Computed values

Task: estimate the r2SCAN+rVV10 result for NaInSnSe4 (I-4).
Answer: calculated minimum direct band gap with spin-orbit coupling 1.88 eV

Q: What does r2SCAN+rVV10 give for KLiPbS2 (C2/m)?
A: The calculated minimum direct band gap with spin-orbit coupling is 2.02 eV.

Q: What does r2SCAN+rVV10 give for TlLaZnTe3 (Cmcm)?
A: The calculated minimum direct band gap with spin-orbit coupling is 1.62 eV.

Task: estimate the r2SCAN result for KTaSi3O9 (P-6c2).
Answer: calculated minimum direct band gap with spin-orbit coupling 4.77 eV

Task: estimate the r2SCAN result for LiHgPO4 (I-4).
Answer: calculated minimum direct band gap with spin-orbit coupling 3.20 eV

Q: What does r2SCAN give for SrBi2Mo4O16 (C2/c)?
A: The calculated minimum direct band gap with spin-orbit coupling is 2.93 eV.

Q: What does r2SCAN+rVV10 give for SrPbI4 (P2/m)?
A: The calculated minimum direct band gap with spin-orbit coupling is 2.58 eV.

Task: estimate the r2SCAN+rVV10 result for CsK2TlCl4 (P2/m).
Answer: calculated minimum direct band gap with spin-orbit coupling 4.23 eV

Q: What does r2SCAN give for LiHfO(PO4) (C2/c)?
A: The calculated minimum direct band gap with spin-orbit coupling is 5.53 eV.

Q: What does r2SCAN give for IrS2Br (R-3m)?
A: The calculated minimum direct band gap with spin-orbit coupling is 1.44 eV.

Q: What does r2SCAN give for K3NaHf2O6 (C2/m)?
A: The calculated minimum direct band gap with spin-orbit coupling is 5.12 eV.

Q: What does r2SCAN give for Na3Bi2SbS6 (C2/m)?
A: The calculated minimum direct band gap with spin-orbit coupling is 1.25 eV.

Task: estimate the r2SCAN+rVV10 result for Rb2SnAs2S6 (P-3).
Answer: calculated minimum direct band gap with spin-orbit coupling 1.31 eV

Q: What does r2SCAN give for Tl4UO2(PO4)2 (P4_2/nmc)?
A: The calculated minimum direct band gap with spin-orbit coupling is 1.82 eV.

Q: What does r2SCAN+rVV10 give for Na2ZrGeTe4 (P2/m)?
A: The calculated minimum direct band gap with spin-orbit coupling is 0.34 eV.

Q: What does r2SCAN+rVV10 give for C7H6CuIN4 (P-1)?
A: The calculated minimum direct band gap with spin-orbit coupling is 1.44 eV.

Q: What does r2SCAN+rVV10 give for Hg2PdBr8 (C2/m)?
A: The calculated minimum direct band gap with spin-orbit coupling is 0.99 eV.

Task: estimate the r2SCAN+rVV10 result for Li2Ba2SbP (P-6m2).
Answer: calculated minimum direct band gap with spin-orbit coupling 1.00 eV

Task: estimate the r2SCAN result for NaGaTeO5 (C2/c).
Answer: calculated minimum direct band gap with spin-orbit coupling 2.59 eV

Task: estimate the r2SCAN+rVV10 result for ZrS2I2 (P-1).
Answer: calculated minimum direct band gap with spin-orbit coupling 1.45 eV

Task: estimate the r2SCAN+rVV10 result for CsBiSnS3 (P2_1/m).
Answer: calculated minimum direct band gap with spin-orbit coupling 0.99 eV

Task: estimate the r2SCAN+rVV10 result for HgCdRe2O8 (C2/m).
Answer: calculated minimum direct band gap with spin-orbit coupling 3.11 eV

Q: What does r2SCAN+rVV10 give for SbNS (P2_1/c)?
A: The calculated minimum direct band gap with spin-orbit coupling is 1.83 eV.

Q: What does r2SCAN+rVV10 give for KSbSiS4 (P2_1/c)?
A: The calculated minimum direct band gap with spin-orbit coupling is 2.30 eV.